Simulation summary

Task: estimate the r2SCAN result for Ti2V2Ni in No. 139.
Answer: λ_dip (reflectance) 440 nm and dip reflectance 50 %

Q: What does r2SCAN give for Hf2MoRu in P4/mmm?
A: The imaginary part of the interband dielectric function at 0.5 eV is 82, the imaginary part of the interband dielectric function at 0.75 eV is 33, the imaginary part of the interband dielectric function at 1 eV is 16, the imaginary part of the interband dielectric function at 1.25 eV is 16, the imaginary part of the interband dielectric function at 1.5 eV is 17 and the imaginary part of the interband dielectric function at 2 eV is 19.